Compound & Symmetry & System & Functional & Remark & Result \\
\hline
diamond cubic Si & - & calcium on a lattice site, off-site Ca, q = +1, total spin moment 1 μ$_{B}$ & r2SCAN meta-GGA & rough, as its spin state depends on the k-points; its structure depends on the supercell's size & Ca–Si distance for the 2 nearest Si atoms among the neighbors of Ca and of its initial site 2.78 angstrom; Ca–Si distance (3rd to 4th nearest Si among the neighbors of Ca and of its initial site) 2.95 angstrom \\
zinc-blende GeSi & #216 & calcium incorporated on the germanium sublattice, ordered structure, charge state -2, off-center Ca & r2SCAN meta-GGA & - & Ca–Si distance for the 3 nearest Si atoms among the neighbors of Ca and of its initial site 2.82 angstrom; distance r(Ca–Si) to the 4th nearest Si (counting atoms neighbouring Ca or its site before relaxation) 2.89 angstrom \\